DFT results

[r2SCAN meta-GGA] monoclinic HfNi2Si3 (space group C2/m), neutral carbon interstitial defect (C_i), calculated in a cell of 48 atoms: largest shift of a host atom = 0.205 Å
[DFT (PBEsol)] MgYPt2, (110)-cut slab, ca. 7 Å thick, outermost magnesium exchanged for aluminum: density of states within about 0.2 eV of the Fermi level = 0.343 states/eV per atom
[r2SCAN meta-GGA] hexagonal Pt5Al(10-10) surface (space group P-62m), film thickness 12.4 Å: surface energy = 1.98 J/m2
[DFT (PBEsol)] μ-Nb7Fe6(10-11) surface, film thickness 12.6 Å: surface energy = 3.09 J/m2
[r2SCAN meta-GGA] PtNb2S6, neutral sulfur vacancy defect (VS) (site 1 of 3) in a sheet, 27-atom cell, chemical potentials of the pure elements: formation energy = 2.62 eV
[SG4] cubic RhPtSi (space group F-43m), zinc-for-platinum substitution (ZnPt), site fraction 1/8: density of states within about 0.4 eV of the Fermi level = 0.272 states/eV per atom
[DFT (PBEsol)] trigonal K3ScTa2O9 (space group P-3m1): bulk modulus = 149 GPa
[DFT (PBEsol)] LaPt4CuGa2 (space group R-3m), (11-20) surface, 4.2 Å film: work function = 4.63 eV
[r2SCAN meta-GGA] L12 MnPt3, aluminum-for-manganese substitution (AlMn), site fraction 1/8: density of states within about 0.4 eV of the Fermi level = 0.673 states/eV per atom, spin polarisation near the Fermi level = 12.01 %, net spin moment of the cell = 31.09 μB, largest spin moment on one atom = 4.128 μB
[PET-MAD-S 1.6 (machine-learned potential)] orthorhombic CaAuAl2(001) surface (space group Cmcm), film thickness 3.5 Å: surface energy = 1.34 J/m2
[SOGGA] tetragonal ScTe (space group P4/nmm), neutral tellurium self-interstitial (Te_i), 32-atom supercell, Sc-rich conditions (remark: doubtful: it includes the strain energy of another functional's geometry): formation energy = 3.77 eV
[DFT-LDA] AsSe2 (space group C2), sheet, 2 layers: computed band gap = 1.38 eV
[HSE06 hybrid DFT] MgZnO2 (space group P-421m), neutral O vacancy (next to 3 Mg and 1 Zn), 32-atom cell: computed widest gap near the Fermi level = 2.027 eV, computed gap between filled and empty levels = 2.027 eV [lab value: Mg0.5Zn0.5O (alloy): band gap 4.5 eV (film)]
[PBEsol+DMFT] tetragonal Zr3Mn2Au(110) surface (space group P4/mmm), film thickness 4.5 Å: computed band gap = 0.00 eV
[r²SCAN-L] tetragonal Hf3Au5 (space group P4/mmm), neutral gold vacancy defect (VAu) (site 3 of 3), 32-atom supercell, Au-rich conditions (remark: doubtful: it includes the strain energy of another functional's geometry): formation energy = 1.34 eV
[r²SCAN+D3(BJ)] monoclinic ordered Hf0.5Ti0.5Se1.5Te0.5 (space group Pm): lattice constant a = 6.350 Å, lattice constant b = 3.699 Å, lattice constant c = 6.427 Å